We ran DD-r²SCAN on a complex of a C-for-O substitution and a Sc-for-Zr substitution in baddeleyite (ZrO2) (lowest-energy configuration for each charge state) (remark: the supercell may bias an open shell's anisotropy; not checked against measurements) and found that its strain derivative of the defect formation energy, dE_f/dε, for biaxial tension in the (001) plane, q = +1, EF at the VBM is -9 meV/% and its dE^f/dε under [100] uniaxial tension, charge state +1, EF = EV is -41 meV/%.
When Cd on Ga's site in β-Ga2O3 (C2/m) (in its lowest form at each charge) is calculated with r2SCAN (remark: the supercell may bias an open shell's anisotropy; not checked against measurements), the dE_f/dε for biaxial strain in the (001) plane, tension positive, q = 0 is -164 meV/% and the strain derivative of the defect formation energy under uniaxial tension along [100], charge state 0 is -47 meV/%.